Cl⁻ attack on an Al(OH)<sub>2</sub>(H<sub>2</sub>O)-NHAl(OH)<sub>2</sub>(H<sub>2</sub>O) cluster representing AlN with Al–N bond rupture in aqueous medium (3 added explicit waters, c(etchant) = 1 mol/L, via initial addition of the new group to the metal) was studied in ωB97M-V/SMD//B3LYP-D4 (remark: this method missed its lab check; the metal has fewer neighbors than in many solids, so may react far more easily than its film; the metal may hold too few waters; ωB97M-V's barriers on metals are below measured ones; forms with a further bridge, which can be much lower, were left out), where its gas-phase electronic energy component of the Gibbs free energy of activation at 25 °C equals -152.4 kJ mol⁻¹, its continuum solvation contribution to ΔG‡ at 25 °C equals 137.7 kJ mol⁻¹, its ZPE contribution to ΔG‡ at 25 °C equals 9.7 kJ mol⁻¹, its finite-temperature enthalpy correction to the Gibbs free energy barrier (without ZPVE) at 25 °C equals -3.1 kJ mol⁻¹ and its entropy term (-TΔS) of the free energy barrier at 25 °C equals 61.3 kJ mol⁻¹.
Within ωB97M-V/SMD//B3LYP-D4, aqueous-phase scission of the silicon–oxygen bond in SiF<sub>3</sub>-OSiH<sub>3</sub> (a molecular model for SiO<sub>2</sub>) by H<sub>3</sub>PO<sub>4</sub> (3 added explicit waters, c(etchant) = 1 mol/L, along the associative path) (remark: this method missed its lab check) is found to have a gas-phase electronic energy component of the Gibbs free energy of activation at 25 °C of -38.7 kJ mol⁻¹, a continuum solvation contribution to ΔG‡ at 25 °C of 19.9 kJ mol⁻¹, a ZPE contribution to ΔG‡ at 25 °C of 7.0 kJ mol⁻¹, a finite-temperature enthalpy correction to the Gibbs free energy barrier (without ZPVE) at 25 °C of -4.8 kJ mol⁻¹ and an entropy term (-TΔS) of the free energy barrier at 25 °C of 66.1 kJ mol⁻¹.
aqueous-phase scission of the germanium–silicon bond in Ge(SiH<sub>3</sub>)(OH)<sub>2</sub>-SiH<sub>3</sub> (a molecular model for SiGe) by HF (3 added explicit waters, c(etchant) = 1 mol/L, along the associative path) was studied in ωB97M-V/SMD//B3LYP-D4 (remark: this method missed its lab check; ωB97M-V's barriers for Ge and SiGe are far above those from measured etch rates), where its gas-phase electronic energy component of the Gibbs free energy of activation at 25 °C equals 106.6 kJ mol⁻¹, its continuum solvation contribution to ΔG‡ at 25 °C equals -14.6 kJ mol⁻¹, its ZPE contribution to ΔG‡ at 25 °C equals 4.8 kJ mol⁻¹, its finite-temperature enthalpy correction to the Gibbs free energy barrier (without ZPVE) at 25 °C equals -1.3 kJ mol⁻¹ and its entropy term (-TΔS) of the free energy barrier at 25 °C equals 53.0 kJ mol⁻¹.
aqueous-phase scission of the gallium–antimony bond in Ga(OH)<sub>2</sub>(H<sub>2</sub>O)-SbH<sub>2</sub> (a molecular model for GaSb) by HBr (adduct-free direct pathway, 1 M etchant as a preformed complex, 3 added explicit waters) was studied in ωB97M-V/SMD//B3LYP-D4 (remark: this method missed its lab check; a lower path may exist; the metal has fewer neighbors than in many solids, so may react far more easily than its film; the metal may hold too few waters; ωB97M-V's barriers on metals are below measured ones), where its gas-phase electronic energy component of the Gibbs free energy of activation at 25 °C equals 106.4 kJ mol⁻¹, its continuum solvation contribution to ΔG‡ at 25 °C equals 13.6 kJ mol⁻¹, its ZPE contribution to ΔG‡ at 25 °C equals -23.2 kJ mol⁻¹, its finite-temperature enthalpy correction to the Gibbs free energy barrier (without ZPVE) at 25 °C equals 2.6 kJ mol⁻¹ and its entropy term (-TΔS) of the free energy barrier at 25 °C equals -4.8 kJ mol⁻¹.
Within ωB97M-V/SMD//B3LYP-D4, the cleavage of the Y–O bond by aqueous HF<sub>2</sub>⁻ in the YCl<sub>2</sub>(H<sub>2</sub>O)-OY(OH)<sub>2</sub>(H<sub>2</sub>O) cluster model of Y<sub>2</sub>O<sub>3</sub> (3 added explicit waters, c(etchant) = 1 mol/L, via initial addition of the new group to the metal) (remark: this method missed its lab check; the metal has fewer neighbors than in many solids, so may react far more easily than its film; the metal may hold too few waters; ωB97M-V's barriers on metals are below measured ones; forms with a further bridge, which can be much lower, were left out) is found to have a gas-phase electronic energy component of the Gibbs free energy of activation at 25 °C of 3.8 kJ mol⁻¹, a continuum solvation contribution to ΔG‡ at 25 °C of 50.9 kJ mol⁻¹, a ZPE contribution to ΔG‡ at 25 °C of -2.2 kJ mol⁻¹, a finite-temperature enthalpy correction to the Gibbs free energy barrier (without ZPVE) at 25 °C of -1.6 kJ mol⁻¹ and an entropy term (-TΔS) of the free energy barrier at 25 °C of 1.4 kJ mol⁻¹.
the aqueous cleavage of the B-N bond of B(NH2)(OH)-NHB(NH2)2 (a cluster model of boron nitride) by HF with H3O⁺ (with 3 extra water molecules treated explicitly, 1 mol L⁻¹ preassembled etchant, via an associative pathway) was studied in ωB97M-V/SMD//B3LYP-D4 (remark: this method missed its lab check; probably overstates the barrier, as another protonated group would leave first; rough, as its top isn't a saddle), where its gas-phase electronic energy component of the Gibbs free energy of activation at 25 °C equals 63.3 kJ mol⁻¹, its continuum solvation contribution to ΔG‡ at 25 °C equals 18.1 kJ mol⁻¹, its ZPE contribution to ΔG‡ at 25 °C equals -10.4 kJ mol⁻¹, its finite-temperature enthalpy correction to the Gibbs free energy barrier (without ZPVE) at 25 °C equals 0.4 kJ mol⁻¹ and its entropy term (-TΔS) of the free energy barrier at 25 °C equals -1.0 kJ mol⁻¹.
aqueous Si-C bond scission in SiF<sub>3</sub>-CH<sub>3</sub> (low-k OSG cluster model) by 2 HF (with 3 extra water molecules treated explicitly, 1 mol L⁻¹ preassembled etchant, via an associative pathway) was studied in ωB97M-V/SMD//B3LYP-D4 (remark: this method missed its lab check), where its gas-phase electronic energy component of the Gibbs free energy of activation at 25 °C equals 110.0 kJ mol⁻¹, its continuum solvation contribution to ΔG‡ at 25 °C equals -25.0 kJ mol⁻¹, its ZPE contribution to ΔG‡ at 25 °C equals 3.6 kJ mol⁻¹, its finite-temperature enthalpy correction to the Gibbs free energy barrier (without ZPVE) at 25 °C equals -0.3 kJ mol⁻¹ and its entropy term (-TΔS) of the free energy barrier at 25 °C equals 52.8 kJ mol⁻¹.
Within ωB97M-V/SMD//B3LYP-D4, the aqueous oxidation of the Si-Si bond of SiH(GeH3)2-SiH3 (a cluster model of SiGe) by HO2⁻ (stepwise oxidation mechanism, 3 additional explicit waters, etchant concentration 1 mol/L) (remark: this method missed its lab check) is found to have a gas-phase electronic energy component of the Gibbs free energy of activation at 25 °C of -85.3 kJ mol⁻¹, a continuum solvation contribution to ΔG‡ at 25 °C of 78.5 kJ mol⁻¹, a ZPE contribution to ΔG‡ at 25 °C of 6.8 kJ mol⁻¹, a finite-temperature enthalpy correction to the Gibbs free energy barrier (without ZPVE) at 25 °C of 0.0 kJ mol⁻¹ and an entropy term (-TΔS) of the free energy barrier at 25 °C of 55.6 kJ mol⁻¹.
Within ωB97M-V/SMD//B3LYP-D4, the aqueous cleavage of the Ge-Si bond of GeH(GeH3)2-SiH3 (a cluster model of SiGe) by water (3 further explicit waters, in pure water, direct path with no adduct) (remark: this method missed its lab check; ωB97M-V's barriers for Ge and SiGe are far above those from measured etch rates) is found to have a gas-phase electronic energy component of the Gibbs free energy of activation at 25 °C of 228.9 kJ mol⁻¹, a continuum solvation contribution to ΔG‡ at 25 °C of -68.4 kJ mol⁻¹, a ZPE contribution to ΔG‡ at 25 °C of -1.6 kJ mol⁻¹, a finite-temperature enthalpy correction to the Gibbs free energy barrier (without ZPVE) at 25 °C of 2.1 kJ mol⁻¹ and an entropy term (-TΔS) of the free energy barrier at 25 °C of 40.9 kJ mol⁻¹.
Within ωB97M-V/SMD//B3LYP-D4, HF-induced Si–C bond rupture in Si(CH<sub>2</sub>SiH<sub>3</sub>)(OH)<sub>2</sub>-CH<sub>2</sub>SiH<sub>3</sub> (a molecular model of SiC or SiCO) in aqueous media (dissociative route in 1 M etchant with 3 extra explicit solvent waters) (remark: this method missed its lab check) is found to have a gas-phase electronic energy component of the Gibbs free energy of activation at 25 °C of 119.4 kJ mol⁻¹, a continuum solvation contribution to ΔG‡ at 25 °C of -12.8 kJ mol⁻¹, a ZPE contribution to ΔG‡ at 25 °C of -5.2 kJ mol⁻¹, a finite-temperature enthalpy correction to the Gibbs free energy barrier (without ZPVE) at 25 °C of 3.7 kJ mol⁻¹ and an entropy term (-TΔS) of the free energy barrier at 25 °C of 42.9 kJ mol⁻¹.
Within ωB97M-V/SMD//B3LYP-D4, the aqueous cleavage of the Si-Si bond of Si(SiH3)(PH2)(OH)-SiH3 (a cluster model of silicon with phosphorus) by water (microsolvated by 3 additional waters, in pure water, associative channel) (remark: this method missed its lab check) is found to have a gas-phase electronic energy component of the Gibbs free energy of activation at 25 °C of 105.7 kJ mol⁻¹, a continuum solvation contribution to ΔG‡ at 25 °C of -49.5 kJ mol⁻¹, a ZPE contribution to ΔG‡ at 25 °C of 5.0 kJ mol⁻¹, a finite-temperature enthalpy correction to the Gibbs free energy barrier (without ZPVE) at 25 °C of -3.2 kJ mol⁻¹ and an entropy term (-TΔS) of the free energy barrier at 25 °C of 50.9 kJ mol⁻¹.
Within ωB97M-V/SMD//B3LYP-D4, Hf-N cleavage by aqueous OH⁻ etchant on surface-oxidized Hf nitride (surface cluster model Hf(OH)<sub>3</sub>-NHHf(OH)<sub>3</sub>) (extra explicit H2O: 3, etchant: 1 mol/L, reaction type: hydrolysis) (remark: this method missed its lab check; the metal has fewer neighbors than in many solids, so may react far more easily than its film; the metal may hold too few waters; ωB97M-V's barriers on metals are below measured ones; forms with a further bridge, which can be much lower, were left out) is found to have a gas-phase electronic energy component of the Gibbs free energy of activation at 25 °C of 44.4 kJ mol⁻¹, a continuum solvation contribution to ΔG‡ at 25 °C of 13.7 kJ mol⁻¹, a ZPE contribution to ΔG‡ at 25 °C of -7.6 kJ mol⁻¹, a finite-temperature enthalpy correction to the Gibbs free energy barrier (without ZPVE) at 25 °C of 1.2 kJ mol⁻¹ and an entropy term (-TΔS) of the free energy barrier at 25 °C of -4.1 kJ mol⁻¹.
Within ωB97M-V/SMD//B3LYP-D4, the splitting of the silicon–fluorine bond of Si(SiH<sub>3</sub>)<sub>3</sub>–F (a cluster mimicking silicon etched with a halogen) by OH⁻ in water (no further explicit waters, etchant at 1 mol/L, associative path) (remark: this method missed its lab check; with so few waters the separated reactants lie too high, so the etchant seems too reactive) is found to have a gas-phase electronic energy component of the Gibbs free energy of activation at 25 °C of 45.6 kJ mol⁻¹, a continuum solvation contribution to ΔG‡ at 25 °C of -17.6 kJ mol⁻¹, a ZPE contribution to ΔG‡ at 25 °C of 1.5 kJ mol⁻¹, a finite-temperature enthalpy correction to the Gibbs free energy barrier (without ZPVE) at 25 °C of -2.0 kJ mol⁻¹ and an entropy term (-TΔS) of the free energy barrier at 25 °C of 3.3 kJ mol⁻¹.
Si–O bond scission in Si(OSiH<sub>3</sub>)F<sub>2</sub>-OSiH<sub>3</sub>, a molecular model of SiO<sub>2</sub>, via acidic hydrolysis with H<sub>3</sub>O⁺ in water (3 added explicit waters, c(etchant) = 1 mol/L, along the associative path) was studied in ωB97M-V/SMD//B3LYP-D4 (remark: this method missed its lab check; probably too high, as the hydronium must stay beside the bond), where its gas-phase electronic energy component of the Gibbs free energy of activation at 25 °C equals 38.5 kJ mol⁻¹, its continuum solvation contribution to ΔG‡ at 25 °C equals -28.3 kJ mol⁻¹, its ZPE contribution to ΔG‡ at 25 °C equals 4.2 kJ mol⁻¹, its finite-temperature enthalpy correction to the Gibbs free energy barrier (without ZPVE) at 25 °C equals -6.8 kJ mol⁻¹ and its entropy term (-TΔS) of the free energy barrier at 25 °C equals 71.6 kJ mol⁻¹.
Within ωB97M-V/SMD//B3LYP-D4, Si–N bond cleavage by aqueous OH⁻ in the silicon nitride cluster model Si(NH2)3-NHSi(OH)3 (with 3 extra explicit water molecules and 1 M etchant, via an associative route) (remark: this method missed its lab check; ωB97M-V's Si-N barriers are far below those from measured etch rates) is found to have a gas-phase electronic energy component of the Gibbs free energy of activation at 25 °C of 72.5 kJ mol⁻¹, a continuum solvation contribution to ΔG‡ at 25 °C of -16.8 kJ mol⁻¹, a ZPE contribution to ΔG‡ at 25 °C of -6.0 kJ mol⁻¹, a finite-temperature enthalpy correction to the Gibbs free energy barrier (without ZPVE) at 25 °C of -3.7 kJ mol⁻¹ and an entropy term (-TΔS) of the free energy barrier at 25 °C of 7.7 kJ mol⁻¹.
Within ωB97M-V/SMD//B3LYP-D4, the aqueous cleavage of the Si-N bond of Si(CH2SiH3)(OH)2-NHSiH3 (a cluster model of SiCN) by HF (3 further explicit waters, etchant at 1 mol/L, associative path) (remark: this method missed its lab check; ωB97M-V's Si-N barriers are far below those from measured etch rates) is found to have a gas-phase electronic energy component of the Gibbs free energy of activation at 25 °C of 20.9 kJ mol⁻¹, a continuum solvation contribution to ΔG‡ at 25 °C of -36.8 kJ mol⁻¹, a ZPE contribution to ΔG‡ at 25 °C of 15.4 kJ mol⁻¹, a finite-temperature enthalpy correction to the Gibbs free energy barrier (without ZPVE) at 25 °C of -1.1 kJ mol⁻¹ and an entropy term (-TΔS) of the free energy barrier at 25 °C of 53.7 kJ mol⁻¹.